DFT results

alpha-cristobalite SiO2 (101) surface carrying 4.9 × 10¹⁴ single silanols/cm², band of the bend of OH bonded to Si (mixed with the Si-O stretch of OH bonded to Si; motion of the slab's own bonds; one mode per cell) at the reacting site before the step O-MoCl4* + H2S → O-MoCl3(SH)* + HCl (earlier: MoCl5 binds at O-H and loses Cl as HCl), computational cell 1.6 nm² in area / rev-vdW-DF2 (remark: such values missed their lab check in r2SCAN+rVV10) / harmonic frequency: 967 cm-1